Computed values

compound & symmetry & system & functional & remark & result \\
\hline
SiO$_{2}$ on the polar planes of GaN & - & Si atom (bonded to 3 O at 1.62 to 1.65 Å and 1 Si at 2.36 Å; 1.2 Å from the defect's centre; 5.0 Å into the amorphous SiO2 from the interface at the N face (000-1) of GaN) at an O vacancy (charge 0; 4.1 Å into the amorphous SiO2 from the interface at the N face (000-1) of GaN) in a stack & r2SCAN ΔSCF on HSE06 geometries & atoms' shifts narrowly missed their lab check; one small model of the interface; the frozen core made Si's shifts 12% too large in test molecules & Si 2p core-level shift (CLS) referenced to the same atom in the defect-free cell -0.79 eV \\
decomposition of Co(CO)$_{3}$(NO)* to Co(CO)$_{3}$* + NO* on C$_{2}$H$_{5}$-covered Al/Co-terminated CoAl(110) at 3.3 C$_{2}$H$_{5}$/nm² & - & lateral cell area: 0.91 nm² & r2SCAN+rVV10//rev-vdW-DF2 & the same calculation in rev-vdW-DF2 missed its lab check on clean surfaces' barriers; the energy of spin polarization is rev-vdW-DF2's; the barrier may be too high, as the path starts above the reactants' lowest state; the program warned about an electronic state; the slab's lower magnetic state isn't used & E$_{a}$ from the adsorbed reactant 1.14 eV \\
4H-SiC(0001), with one OH on each top Si atom & - & ordered monolayer of the silanetriol C2H8O3Si (O-H* + R-Si(OH)3 → O-Si(OH)2R* + H2O, R = ethyl), Γ = 3.49 molecules nm⁻², 2/cell & r2SCAN+rVV10 on rev-vdW-DF2 geometries & not checked against measurements; on the hexagonally stacked one of this polytype's two terraces; the silanes aren't cross-linked & energy change per molecule on reaction of the gas with the uncoated surface (negative if energy is released) -0.70 eV \\
interstitial C near the interface of Al2O3 on 4H-SiC(0001) & - & 4.0 Å into the amorphous Al2O3 from interface 2, the C face, (000-1), of 4H-SiC against Al2O3, bonded to 1 Al + 2 O at charge +2, bonded to 5 Al at charge -4 & HSE06 & one site in one model; includes a wider rearrangement of the stack; the defect moves or rebonds away from this site; not converged with the cell's size; its depth differs with its charge; this method missed its lab check & effective Hubbard correlation energy U of the defect at charge -3 0.47 eV \\
TaC & Fm-3m & He migration by the interstitial mechanism & r2SCAN+rVV10 on rescaled r2SCAN geometries & not checked against measurements; the barrier differs much at the rougher settings that chose the path & E$_{m}$ (3D diffusion, without ZPE) 0.70 eV; E$_{m}$ for 3D diffusion (incl. r2SCAN ZPE) 0.66 eV \\
gaseous InMe2(iPr-amd) & - & name: (N,N'-diisopropylacetamidinato)dimethylindium & binary-encounter-Bethe (BEB) theory on Hartree-Fock orbitals with an ωB97M-V threshold & not checked against measurements & electron energy at the ionization cross section maximum 76 eV \\
Mg- and W-codoped o-Hf$_{0.5}$Zr$_{0.5}$O$_{2}$ (Pca2₁), Mg at 6.25% and W at 6.25% of the cation sublattice & - & zero stress, single Hf$_{14}$Zr$_{14}$Mg$_{2}$W$_{2}$O$_{64}$ SQS, single domain, axis 1 ∥ long axis, axis 3 ∥ P (fluorite reference) & r2SCAN+rVV10 & not checked against measurements & stiffness tensor element c$_{11}$ 346 GPa; stiffness tensor element c$_{22}$ 380 GPa; stiffness tensor element c$_{33}$ 373 GPa; stiffness tensor element c$_{23}$ 122 GPa; stiffness tensor element c$_{13}$ 96 GPa; stiffness tensor element c$_{12}$ 132 GPa \\
Ga/Lu co-substituted wurtzite AlN with cation-site fractions of 12.5% Ga and 12.5% Lu & - & unstressed, one Al$_{36}$Ga$_{6}$Lu$_{6}$N$_{48}$ SQS, +P to −P along the lowest unconstrained path located, 48 f.u. switched & r2SCAN+rVV10 & not checked against measurements & energy barrier for polarization reversal 79.9 meV per formula unit \\